When orthorhombic PbSi₇C₂Ge₆ [Imm2] is calculated with r2SCAN meta-GGA, the wavenumber of the lowest-lying optical phonon at the Brillouin zone centre (negative if imaginary) is 33.82 cm^-1. We ran DFT (PBEsol) on hexagonal gold rhodium oxide AuRhO₂ [P6₃/mmc] and found that its wavenumber of the lowest-lying optical phonon at the Brillouin zone centre (negative if imaginary) is 44.36 cm^-1. When In3Ga2B2P7 [R3m] is calculated with DFT (PBEsol), the wavenumber of the lowest-lying optical phonon at the Brillouin zone centre (negative if imaginary) is 37.37 cm^-1. When tetragonal TaVSn₂ intermetallic [I4mm] is calculated with DFT (PBEsol), the wavenumber of the lowest-lying optical phonon at the Brillouin zone centre (negative if imaginary) is 68.39 cm^-1. We ran vdW-DF-cx on hexagonal mercury scandium gold silicide HgScAu₂Si₂ [P6̄m2] and found that its wavenumber of the lowest-lying optical phonon at the Brillouin zone centre (negative if imaginary) is 82.74 cm^-1. When AgMg2GaO4 [I-42m] is calculated with SOGGA, the wavenumber of the lowest-lying optical phonon at the Brillouin zone centre (negative if imaginary) is 81.65 cm^-1. We ran HSE06 hybrid DFT on tetragonal ZrAgGa₂ intermetallic [P4/mmm] (under 3 GPa pressure) and found that its wavenumber of the lowest-lying optical phonon at the Brillouin zone centre (negative if imaginary) is 98.45 cm^-1. When orthorhombic NbRu₂CN₂ [Amm2] is calculated with SevenNet-0 (machine-learned potential), the wavenumber of the lowest-lying optical phonon at the Brillouin zone centre (negative if imaginary) is -127.0 cm^-1. When tetragonal Au₂AgIn intermetallic [I4/mmm] is calculated with PET-OMat-S (machine-learned potential), the wavenumber of the lowest-lying optical phonon at the Brillouin zone centre (negative if imaginary) is 51.93 cm^-1. We ran HSE06 hybrid DFT on tetragonal Ta₃Nb₄ intermetallic [I4/mmm] and found that its wavenumber of the lowest-lying optical phonon at the Brillouin zone centre (negative if imaginary) is 35.13 cm^-1. When orthorhombic silver gallium germanide AgGa₂Ge₅ [Fmmm] is calculated with DFT (PBEsol), the wavenumber of the lowest-lying optical phonon at the Brillouin zone centre (negative if imaginary) is -43.40 cm^-1. When tetragonal ZnInAl intermetallic [P4/nmm] is calculated with DFT (PBEsol), the wavenumber of the lowest-lying optical phonon at the Brillouin zone centre (negative if imaginary) is 58.11 cm^-1. We ran GFN1-xTB (tight binding) on orthorhombic SnSi₅C₆ [Pmm2] and found that its wavenumber of the lowest-lying optical phonon at the Brillouin zone centre (negative if imaginary) is 119.3 cm^-1. When rhombohedral Cd₄HgSSe₄ [R3m] (biaxial ε∥ = +0.8%, (0001) plane) is calculated with r2SCAN meta-GGA, the wavenumber of the lowest-lying optical phonon at the Brillouin zone centre (negative if imaginary) is 19.55 cm^-1. We ran DFT (PBEsol) on inverse spinel Zn2SnO4 [Imma] and found that its wavenumber of the lowest-lying optical phonon at the Brillouin zone centre (negative if imaginary) is 73.51 cm^-1, its average κL at 300 K is 12.29 W/m·K and its κl,avg (300 K, no isotope scattering) is 12.51 W/m·K. When rhombohedral K₃TaSeTe₃ [R3m] (ε_[11̄00] = +1.6%, uniaxial) is calculated with MACE-MPA-0 (machine-learned potential), the wavenumber of the lowest-lying optical phonon at the Brillouin zone centre (negative if imaginary) is 43.52 cm^-1.